Computed values

Compound, Symmetry, Case, Method, Remark, Result
Si₂TiZr, Pmn2₁, "Hf substituting for Zr (HfZr), 25% Hf doping", DFT-PBE, -, density of states within about 0.4 eV of the Fermi energy 0.379 states/eV per atom
PdZnAl4, I422, -, DFT-PBE, -, density of states within about 0.4 eV of the Fermi energy 0.348 states/eV per atom
L12 AgAu₃, Pm3̄m, -, DFT (r2SCAN), -, density of states within about 0.4 eV of the Fermi energy 0.256 states/eV per atom
Mn2NF, R-3m, "Cl substituting for F, 1 in 7", r2SCAN+rVV10, not the ground state, density of states within about 0.4 eV of the Fermi energy 0.361 states/eV per atom; spin polarisation in the vicinity of the Fermi level -3.57 %; total magnetization of the cell 65.43 μB; largest single-site spin moment (m_max) 4.022 μB
N₆Nb₃Ta₂Zr, Amm2, "O substituting for N (ON) (next to 3 Nb, 2 Ta and 1 Zr), 16.7% O doping", PW91, -, density of states within about 0.4 eV of the Fermi energy 0.234 states/eV per atom
stannite-type Cu₂FeGeS₄, -, "Sb substituting for Ge (SbGe), 1/4 substitution", DFT (LDA), not the ground state, density of states within about 0.4 eV of the Fermi energy 0.440 states/eV per atom; spin polarisation in the vicinity of the Fermi level -41.22 %; total magnetization of the cell 15.19 μB; largest single-site spin moment (m_max) 2.967 μB
C15 ZrV2, Fd-3m, "Sc substituting for Zr, 1 in 8", DFT (r2SCAN), -, density of states within about 0.4 eV of the Fermi energy 1.913 states/eV per atom
Al₃Pt₂, P3̄m1, "neutral Pt monovacancy (VPt), 45 atoms per supercell", DFT (r2SCAN), -, density of states within about 0.4 eV of the Fermi energy 0.194 states/eV per atom
CdLi₂Pd, Fm3̄m, "neutral Pd monovacancy (VPd), 32 atoms per supercell", PW91, -, density of states within about 0.4 eV of the Fermi energy 0.335 states/eV per atom
LaSi₄Ti₃, Pm, "Sb substituting for Si (SbSi) (site 3 of 4), 12.5% Sb doping", DFT (r2SCAN), -, density of states within about 0.4 eV of the Fermi energy 0.565 states/eV per atom
AuMg, R3̄m, -, DFT-PBEsol, -, density of states within about 0.4 eV of the Fermi energy 0.279 states/eV per atom
NTi₃Zn₃, Fd3̄m, "neutral Zn monovacancy (VZn) (6-fold site), 28 atoms per supercell", AM05, -, density of states within about 0.4 eV of the Fermi energy 0.769 states/eV per atom
In₃PSb₂, P3m1, "Ge substituting for Sb (GeSb) (site 2 of 2), 25% Ge doping", DFT (r2SCAN), -, density of states within about 0.4 eV of the Fermi energy 0.210 states/eV per atom
MoN₂V, P3̄m1, -, DFT-PBEsol, -, density of states within about 0.4 eV of the Fermi energy 0.464 states/eV per atom
Mo₂Nb₂SSe₇, P3m1, "Sb substituting for Nb (SbNb) (next to 3 S and 3 Se), 25% Sb doping", DFT (LDA), -, density of states within about 0.4 eV of the Fermi energy 0.357 states/eV per atom
P, Cmce, "As substituting for P, 1 in 24", PBEsol+D3(BJ), -, density of states within about 0.4 eV of the Fermi energy 0.090 states/eV per atom
IrO₄Pt, Pmmm, -, DFT (r2SCAN), -, density of states within about 0.4 eV of the Fermi energy 0.461 states/eV per atom
PtPd2NiSi2Ge2, Pm, -, DFT-PBE, -, density of states within about 0.4 eV of the Fermi energy 0.282 states/eV per atom
Au₂CuMn₃Sn₂, Amm2, -, DFT-PBE, -, density of states within about 0.4 eV of the Fermi energy 0.709 states/eV per atom; spin polarisation in the vicinity of the Fermi level -29.71 %; largest single-site spin moment (m_max) 3.218 μB
C₅Hf₂Ta₃, R3̄m, "N substituting for C (NC) (site 2 of 3), 20% N doping", DFT (LDA), -, density of states within about 0.4 eV of the Fermi energy 0.274 states/eV per atom
Ni3Pd5Ag2Cu2In4, Cm, -, DFT-PBE, -, density of states within about 0.4 eV of the Fermi energy 0.478 states/eV per atom
hcp Ru, P63/mmc, "Co substituting for Ru, 6.25% Co", DFT (LDA), -, density of states within about 0.4 eV of the Fermi energy 0.921 states/eV per atom
Mo₃ReS₈, Imm2, -, r2SCAN+rVV10, -, density of states within about 0.4 eV of the Fermi energy 0.228 states/eV per atom
MgCNi3, R-3m, "N substituting for C, 1 in 7", DFT-PBEsol, doubtful, density of states within about 0.4 eV of the Fermi energy 0.679 states/eV per atom